Compound, Case, Theory, Remark, Total energy minus that of the AbA BcB stacking sequence [meV per unit cell], Interlayer distance between facing atomic planes [Å]
bilayer of MoSSe (S-Mo-Se from the bottom) on MoSSe (Se-Mo-S from the bottom) midway between AbA BcB and AbA CaC stacking, "at +4% biaxial strain, sites lettered from the bottom, anions in capitals", optB86b-vdW, not checked against measurements; sensitive to the choice of valence shells, 19.11, 3.053
a bilayer of H-MoSeTe (Te-Mo-Se from the bottom) on H-MoSeTe (Se-Mo-Te from the bottom) midway between AbA BcB and AbA CaC stacking, "sites lettered from the bottom, anions in capitals", LDA, not checked against measurements, 19.59, 3.617